DFT results

r²SCAN run on KLi3PbO4 in P-1 finished: electron Fröhlich parameter αe = 2.01, binding energy of the electron polaron = 121 meV, electron-polaron mass m_pol = 0.78 mₑ, average LO phonon energy = 59 meV
r²SCAN run on barium tantalum gallium silicate in P321, #150 finished: electron Fröhlich parameter αe = 2.97, binding energy of the electron polaron = 173 meV, electron-polaron mass m_pol = 1.3 mₑ, Fröhlich α (holes) = 8.60, average LO phonon energy = 56 meV